Q: What does HSE06 give for a pair made of a substitutional Ga impurity at the Zr site and a vacancy on the O sublattice in monoclinic zirconium dioxide (P21/c, no. 14) (charge 0, spin 1/2, on the O site with 3 Zr at a mean 2.09 Å, about C1 symmetry, nucleus: O with 4 Zr at 2.11 to 2.28 Å, 4.97 Å from the atom with the most spin) (remark: this charge is never the stable one)?
A: The ¹⁷O principal hyperfine coupling constant (smallest in magnitude) is -5.19 MHz, the intermediate-magnitude principal value of the ¹⁷O hyperfine tensor is -5.31 MHz, the oxygen-17 hyperfine interaction tensor eigenvalue farthest from zero is -8.38 MHz and the core contribution to the ¹⁷O Fermi contact term is 0.52 MHz.